First-principles data

β-LiPb (Pm-3m), (110) surface, 22.7 Å film | PET-OMat-S (machine-learned potential) | E_surf: 0.4 J m-2